r2SCAN+rVV10 run on wurtzite Al0.67Sc0.33N(0001) film sandwiched between two Pt(111) electrodes under short-circuit boundary conditions, 8 cation planes thick, ordered alloy with zigzag chains of the rarer cation, fcc Pt strained to fit the film, single domain, with 1 N added for each outermost cation at its top interface, polarized toward the top interface, at the interface that the polarization points toward (remark: not checked against measurements) finished: areal density of N-N bonds = 3.6 per nm², shortest length of N-N bonds = 1.25 Å, mean length of N-N bonds = 1.25 Å